DFT results

formula & symmetry & case & functional & remark & result \\
\hline
Ti2NbRu3 & #38 & - & DFT (PBEsol) & - & density of states within about 0.2 eV of the Fermi level 0.943 states/eV per atom \\
Pt4Ag3Sn & #139 & -2.4% biaxial strain in the (110) plane & DFT (PBEsol) & doubtful: the k-mesh, or the interpolation on it, may be too coarse & density of states within about 0.2 eV of the Fermi level 0.343 states/eV per atom \\
Ag4SbBi & #216 & - & DFT (LDA) & - & density of states within about 0.2 eV of the Fermi level 0.343 states/eV per atom \\
Hf2Ir2Co2InGa & P-4m2 & - & DFT (LDA) & - & density of states within about 0.2 eV of the Fermi level 0.611 states/eV per atom \\
Al2GaN2As & #107 & - & rMS-RPBEl & - & density of states within about 0.2 eV of the Fermi level 0.195 states/eV per atom \\
Ti4InSiC2 & #187 & - & HSE12s & - & density of states within about 0.2 eV of the Fermi level 0.298 states/eV per atom; shear modulus (Hill average) 126.9 GPa; Young's modulus (Hill average) 303.2 GPa; elastic constant C11 340.8 GPa; elastic constant C12 84.68 GPa; elastic constant C13 79.11 GPa \\
hexagonal TaB2 & - & -0.5% uniaxial strain along [0001] & MVS & - & density of states within about 0.2 eV of the Fermi level 0.348 states/eV per atom; mean Fermi velocity 8.503 10⁵ m/s \\
NpIr2Si2 & #129 & - & WC & not the ground state & density of states within about 0.2 eV of the Fermi level 1.814 states/eV per atom; spin polarisation near the Fermi level 74.37 %; largest spin moment on one atom 3.305 μB \\
TiIrRhGa & #119 & - & DFT (LDA) & - & density of states within about 0.2 eV of the Fermi level 0.272 states/eV per atom; mean Fermi velocity 6.545 10⁵ m/s \\
TiCr2 & #227 & - & hybrid DFT (HSE06) & doubtful: the k-mesh, or the interpolation on it, may be too coarse & density of states within about 0.2 eV of the Fermi level 0.334 states/eV per atom \\
TiCr3C2N2 & C2/m & - & hybrid DFT (HSE06) & - & density of states within about 0.2 eV of the Fermi level 0.141 states/eV per atom \\
D022 NbPd3 & I4/mmm & +1.2% biaxial strain in the (001) plane & DFT (PBEsol) & - & density of states within about 0.2 eV of the Fermi level 0.480 states/eV per atom; mean Fermi velocity 4.478 10⁵ m/s; energy relative to the unstrained cell 3.977 meV/atom; mean in-plane stress, positive in tension 3.582 GPa \\
CdZr2Mo & #123 & - & DFT (r2SCAN) & - & density of states within about 0.2 eV of the Fermi level 0.816 states/eV per atom \\
ZrNiGe & #129 & at 5 GPa & optPBE-vdW & - & density of states within about 0.2 eV of the Fermi level 0.497 states/eV per atom \\
Cr4Mg & #87 & - & HSEsol+SOC & - & density of states within about 0.2 eV of the Fermi level 0.447 states/eV per atom \\
Sb2Al2NAs3 & #115 & - & DFT (LDA) & - & density of states within about 0.2 eV of the Fermi level 0.420 states/eV per atom \\
In4GaSb5 & #166 & at 1 GPa & DFT (PBEsol) & - & density of states within about 0.2 eV of the Fermi level 0.561 states/eV per atom \\
Ir7Al & #225 & - & DFT (LDA) & - & density of states within about 0.2 eV of the Fermi level 0.793 states/eV per atom \\
Sc4CoNi3 & #25 & - & DFT (PBEsol) & - & density of states within about 0.2 eV of the Fermi level 0.817 states/eV per atom \\
MoAl5 & #155 & - & DFT (PBEsol) & - & density of states within about 0.2 eV of the Fermi level 0.269 states/eV per atom; shear modulus (Hill average) 90.92 GPa; Young's modulus (Hill average) 219.7 GPa; elastic constant C11 222.9 GPa; elastic constant C12 56.94 GPa; elastic constant C13 74.09 GPa \\
SmAgPb & P63mc & +0.75% shear strain between [1-100] and [0001] & DFT (PBEsol) & doubtful: the run may have ended in a false, metastable or unconverged electronic or spin state & density of states within about 0.2 eV of the Fermi level 3.610 states/eV per atom; spin polarisation near the Fermi level 85.83 % \\
Ca5Pt4 & #12 & +2.25% biaxial strain in the (001) plane, other dimensions held & DFT (PBEsol) & doubtful: the k-mesh, or the interpolation on it, may be too coarse & density of states within about 0.2 eV of the Fermi level 0.312 states/eV per atom \\
LaHf & Pm-3m & - & AM05 & doubtful & density of states within about 0.2 eV of the Fermi level 1.333 states/eV per atom; mean Fermi velocity 3.086 10⁵ m/s \\
Sc4BiTe2Se & #139 & - & vdW-DF & - & density of states within about 0.2 eV of the Fermi level 0.608 states/eV per atom \\